First-principles data

Crystal	Symmetry	System	Functional	Remark	Result
amorphous SiO₂ film surface with an areal OH density of 4.1/nm²	-	reaction MoF6 → MoF5* + F* at a full inhibitor layer of bis(dimethylamino)dimethylsilane (bound by SiMe2(NMe2)2 + H* → SiC4H12N* + C2H7N; 2.1 per nm²), less one molecule per cell,, slab cell with a surface area of 1.45 nm²	r²SCAN+rVV10	one patch of a glass that a learned potential made; the reference layer relaxed to a lower form; the slab has a lower form	Bader charge on the reacting Si atom in the transition state 3.34 e; Bader charge on the reacting O atom in the transition state -1.12 e; Bader charge on the reacting Mo atom in the transition state 3.10 e; Bader charge on the reacting F atom in the transition state -0.83 e
gas-phase dissociative ionization e⁻ + InCl(NMe3) → In(NMe3) + Cl⁺ + 2 e⁻	-	-	B2GP-PLYP-D3(BJ)//ωB97X-D3(BJ)	not checked against measurements	thermodynamic energy threshold E_thr at 0 K 17.47 eV
bare monoclinic HfO2(-111)	-	reaction Hf* + Hacnac(g) → Hf(acnac)* + H* (on O) (acnac = 4-iminopent-2-en-2-olate) at a top Hf atom (originally bonded to 6 O), 1.31 nm² cell	rev-vdW-DF2//r²SCAN+rVV10	not checked against measurements	reaction energy of the ligand's uptake -2.13 eV
O-adsorbed Al(110) (θ = 6.7 O/nm², initially adsorbate-free surface)	-	A = 0.90 nm² per surface cell	r²SCAN+rVV10	a rebuilt layer, which a real surface needn't reach	mean atoms-in-molecules (AIM) charge by Bader partitioning for added O with Al coordination number 3 -1.76 e; average O–Al bond length of added O bonded to 3 Al 1.841 Å
clean Si(100)-p(2×2) with buckled dimers	-	etch step (*Si)2(*SiCl)SiCl → (*Si)2SiCl2 + *Si (Cl moving from its neighbour; once the site has reacted with 1 Cl2), A = 1.18 nm² per surface cell	r²SCAN+rVV10	this method missed its lab check on barriers; the product is barely a minimum	energy barrier for the back reaction 0.00 eV
gaseous SiI3	-	name: triiodosilyl radical	ωB97M-V//ωB97X-D3(BJ)	-	adiabatic IE 7.22 eV
the gas-phase protolysis MoCp(CO)2(NO) + HCOOH → Mo(HCOO)(CO)2(NO) + CpH	-	-	PW6B95-D3(BJ)//ωB97X-D3(BJ)	the same calculation in ωB97M-V missed its lab check on activation energies	ΔH‡ (298 K, singlet path, vs. separated reactants) 128.4 kJ mol⁻¹
Al₀.₂₅Ga₀.₇₅N (10-10) surface, otherwise clean	-	reaction Mg(C5H5)2(g) + NH2* → NH(MgC5H5)* + C5H6(g) (exchange with a surface group; the two bonds swap partners) at a surface Ga atom, H on an adjacent N, 1.29 nm² surface cell	HSE06-D3(BJ)//r²SCAN+rVV10	not checked against measurements; one random arrangement of the alloy	net reaction energy including product desorption, from separated reactants to separated products -1.98 eV; product-complex energy relative to the separated reactants (products adsorbed, not yet desorbed) -2.71 eV; desorption energy of the gas-phase product 0.73 eV
adsorbed cyclo[CH₂CH₂CH₂CH₂CHCH] on the Al-terminated RuAl(100) surface	-	-	rev-vdW-DF2	-	shortest adsorbate-to-substrate C–Al bond distance 2.05 Å; maximum C–C bond distance in the adsorbate 1.56 Å
cubic tungsten	#229	Y on W's site at the coherent twin boundary on (112)	DFT-r2SCAN	-	Bader charge of Y at the site nearest the fault plane 1.34 e; shortest interatomic distance from Y at the site adjacent to the fault plane (closest site) 2.837 Å; net atomic charge of Y from Bader analysis, far from the fault 1.29 e; Y nearest-neighbour distance far from the fault plane 2.812 Å; relaxation volume far from the fault 6.9 Å^3
α-aluminum oxide	-	C dopant on an Al site, charge +1, C3 symmetry, local vibrational mode: the highest of 2, 2-fold degenerate	DFT-r2SCAN	-	mode kinetic energy fraction on the defect C 0.75; proportion of the vibrational mode's kinetic energy carried by an O neighbour 1.30 Å away from the C of the defect (greatest share of 3 such neighbours) 0.07; kinetic energy distribution (KED) fraction for the 2nd most contributing of 3 O atoms located 1.30 Å from the defect C 0.07; KE(O)/KE(mode) for O at 1.30 Å from defect C (3rd highest ratio of 3 such atoms) 0.07
one gold atom on an unsupported 1T-SnS₂ monolayer with two sulfur vacancies, one on each side, at the closest possible distance	-	-	RPBE on r²SCAN+rVV10 geometries	the same calculation in r2SCAN+rVV10 missed its lab check	E_bind at the most favourable binding site, free-atom reference, positive when bound 1.78 eV; relative energy of the permeation transition state (reference: isolated atom) -0.84 eV; relative energy of the deepest site (zero: adatom on pristine sheet) -0.91 eV; relative energy of the pass-through transition state (zero: adatom on pristine sheet) 0.03 eV